Computed values

GGA-PBE run on ordered Sc0.8Ga0.2N (C2/m) finished: lattice constant a = 10.46 Å, lattice constant b = 3.167 Å, lattice constant c = 7.738 Å, density = 4.726 g/cm³, mean distance to the nearest neighbour = 2.220 Å, β of the conventional cell = 118.8 °
LDA run on GeSiCSn (Pmm2) (remark: doubtful: it includes the strain energy of another functional's geometry) finished: formation energy = 0.4 eV per atom
r2SCAN+rVV10 run on ordered In0.75Ga0.25Te0.875S0.125 (Amm2) finished: calculated smallest direct gap = 0.184 eV
LDA run on wurtzite MgS (P63mc) finished: elastic constant C33 = 85.87 GPa, elastic constant C44 = 18.67 GPa
GGA-PBEsol run on PbSi5Ge6 (C2) (remark: without LO-TO splitting) finished: highest zone-center phonon frequency = 401 cm⁻¹
PET-OMat-S (machine-learned potential) run on SnGaCo (I4mm) finished: elastic constant C11 = 102.1 GPa, elastic constant C12 = 51.01 GPa, elastic constant C13 = 20.78 GPa, elastic constant C33 = 32.47 GPa, elastic constant C44 = -71.96 GPa
rev-vdW-DF2 run on cubic CsGeCl3 (Pm-3m) finished: lowest optical phonon at the zone centre (negative if imaginary) = -96.45 cm⁻¹
r2SCAN+D4 run on lutetium fluoride (LuF3) (P-3m1), at 8 GPa finished: volume = 12 Å³ per atom